DFT results

Crystal  Symmetry  Case  Functional  Remark  Result
cobalt selenide Co5Se8  I-4m2  neutral Co monovacancy (6-fold site), supercell size: 26 atoms  r2SCAN+rVV10  -  N(E) within ~0.4 eV of E_F 0.525 states/eV per atom
pentatantalum trisilicide (Ta5Si3)  Fmmm  In dopant on a Si site (10-fold site), 1 out of 12  r2SCAN+SOC  -  N(E) within ~0.4 eV of E_F 0.316 states/eV per atom
iridium silicide Ir3Si  I4/mcm  Co dopant on a Si site, 1 out of 8  GGA-PBEsol  -  N(E) within ~0.4 eV of E_F 0.704 states/eV per atom; spin polarisation near the Fermi level 3.46 %; total spin magnetic moment of the cell 2.403 μB; maximum atom-resolved spin moment 1.623 μB
Ca2LaGa6  P-31m  neutral Ca vacancy, 54-atom cell  EV93  doubtful: the cells may differ in a second way, such as a distortion that only some of them made, so their differences needn't come from the stated change  N(E) within ~0.4 eV of E_F 0.496 states/eV per atom
Ir-Co-Al compound IrCo2Al4  R-3m  neutral Co on the Ir site, supercell size: 28 atoms  HSE  -  N(E) within ~0.4 eV of E_F 0.446 states/eV per atom
Ag-Al compound Ag3Al4  R3  neutral Al self-interstitial, supercell size: 28 atoms  HSE  -  N(E) within ~0.4 eV of E_F 0.282 states/eV per atom
Mn-Pd-Al compound Mn2Pd9Al  P4/mmm  neutral Pd monovacancy (site 3 of 4), supercell size: 48 atoms  r²SCAN  -  N(E) within ~0.4 eV of E_F 0.720 states/eV per atom; spin polarisation near the Fermi level -11.87 %; total spin magnetic moment of the cell 38.48 μB; maximum atom-resolved spin moment 4.268 μB
calcium platinum copper arsenide Ca2Pt3CuAs4  P-4m2  -  OFR2  -  N(E) within ~0.4 eV of E_F 0.350 states/eV per atom
Y-Rh-Ag compound Y5Rh2Ag  Fmmm  -  GGA-PBEsol  -  N(E) within ~0.4 eV of E_F 0.911 states/eV per atom
Mo3NbSSe7  P3m1  neutral interstitial Cu, supercell size: 36 atoms  r2SCAN+rVV10  -  N(E) within ~0.4 eV of E_F 0.267 states/eV per atom
1T-tantalum disulphide  -  In dopant on a Ta site, 1 out of 9  rVV10  -  N(E) within ~0.4 eV of E_F 0.463 states/eV per atom
niobium ruthenium boride Nb2Ru6B  Fm-3m  W dopant on a Nb site, 1 out of 8  HSE  doubtful: the average over energy may be far from the value at the Fermi level itself, and can even change the other way  N(E) within ~0.4 eV of E_F 0.360 states/eV per atom